Simulation summary

Q: What does r2SCAN meta-GGA give for Cu2Sc2Sn (P4/mbm)?
A: The Im ε_inter at ħω = 0.5 eV is 28, the Im ε_inter at ħω = 0.75 eV is 34, the Im ε_inter at ħω = 1 eV is 40, the Im ε_inter at ħω = 1.25 eV is 32, the Im ε_inter at ħω = 1.5 eV is 16 and the Im ε_inter at ħω = 2 eV is 20.

Q: What does r2SCAN meta-GGA give for PdPt12Sn3 (P4/mmm)?
A: The Im ε_inter at ħω = 3 eV is 17 and the Im ε_inter at ħω = 5 eV is 6.8.

Q: What does r2SCAN meta-GGA give for SrCaInAl (F-43m)?
A: The Im ε_inter at ħω = 0.5 eV is 16, the Im ε_inter at ħω = 0.75 eV is 11, the Im ε_inter at ħω = 1 eV is 12, the Im ε_inter at ħω = 1.25 eV is 15, the Im ε_inter at ħω = 1.5 eV is 19 and the Im ε_inter at ħω = 2 eV is 12.

Q: What does r2SCAN+rVV10 give for BiSbTe2 (P3m1)?
A: The Im ε_inter at ħω = 3 eV is 22 and the Im ε_inter at ħω = 5 eV is 5.2.

Q: What does r2SCAN meta-GGA give for InMg5 (P-62m)?
A: The Im ε_inter at ħω = 0.5 eV is 223, the Im ε_inter at ħω = 0.75 eV is 97, the Im ε_inter at ħω = 1 eV is 55, the Im ε_inter at ħω = 1.25 eV is 43, the Im ε_inter at ħω = 1.5 eV is 29 and the Im ε_inter at ħω = 2 eV is 12.

Task: estimate the r2SCAN meta-GGA result for Ge6Hf4Ir7 (Im-3m).
Answer: Im ε_inter at ħω = 0.5 eV 0.11, Im ε_inter at ħω = 0.75 eV 1.4, Im ε_inter at ħω = 1 eV 3.8, Im ε_inter at ħω = 1.25 eV 14, Im ε_inter at ħω = 1.5 eV 19 and Im ε_inter at ħω = 2 eV 16

Task: estimate the r2SCAN meta-GGA result for In2LaSr (P21/m).
Answer: Im ε_inter at ħω = 3 eV 7.2 and Im ε_inter at ħω = 5 eV 7.1

Task: estimate the r2SCAN meta-GGA result for Gd3CoNi (C2/m).
Answer: Im ε_inter at ħω = 0.5 eV 62, Im ε_inter at ħω = 0.75 eV 42, Im ε_inter at ħω = 1 eV 30, Im ε_inter at ħω = 1.25 eV 28, Im ε_inter at ħω = 1.5 eV 25 and Im ε_inter at ħω = 2 eV 18